Simulation summary

Co3Sn7 (Im-3m), Ga atom occupying a Sn lattice site (GaSn) (7-fold site), 1 in 28
functional: HISS
mean density of states in a window of roughly ±0.4 eV centred on EF: 0.248 states/eV per atom

La6Al7 (R-3m), Gd atom occupying a La lattice site (GdLa) (16-fold site), 1 in 12
functional: rMS-RPBEl
mean density of states in a window of roughly ±0.4 eV centred on EF: 0.679 states/eV per atom
spin polarization near the Fermi level: 0.61 %
total magnetization of the cell: 7.105 μB
maximum spin magnetic moment on a single atom: 6.968 μB

NiPdCuSn (F-43m)
functional: r2SCAN
mean density of states in a window of roughly ±0.4 eV centred on EF: 0.495 states/eV per atom
energy relative to the composition-weighted average of Ni2CuSn and Pd2CuSn in their Fm-3m forms: 44.02 meV/atom

Ta2MoGe2Si4 (C2), neutral Si vacancy (VSi) (next to 2 Ge, 3 Mo, 3 Si and 2 Ta), 27-atom cell
functional: r2SCAN-L
mean density of states in a window of roughly ±0.4 eV centred on EF: 0.336 states/eV per atom

Si11C3 (Cm), As substituting for Si (site 7 of 11), 1 in 33
functional: HSE06
mean density of states in a window of roughly ±0.4 eV centred on EF: 0.102 states/eV per atom

Ag2Cu3Al8 (Cmmm)
functional: HSE06
mean density of states in a window of roughly ±0.4 eV centred on EF: 0.224 states/eV per atom

ScCu5Ga6Si (P1), far pair
functional: HSEsol
mean density of states in a window of roughly ±0.4 eV centred on EF: 0.213 states/eV per atom

CaAuCuGe2 (I-4m2)
functional: r2SCAN
mean density of states in a window of roughly ±0.4 eV centred on EF: 0.304 states/eV per atom